Calculated properties

PBEsol on HSE06 geometries predicts that Hg substituting for Si (Hg_Si) in 4H-silicon carbide (4H polytype, charge +1, spin 3/2, on the hexagonal site of Si, about C3v symmetry, nucleus: Si with 4 C at 1.86 to 1.88 Å, 1.86 Å from the atom with the most spin, mean of 3 alike, the lower in isotropic coupling's size of 2 such) (remark: the isotropic part lacks core polarization) has an isotropic part of the ²⁹Si hyperfine tensor of 3.62 MHz and an anisotropic part b of the silicon-29 hyperfine interaction (where A∥ = a + 2b) of -0.28 MHz.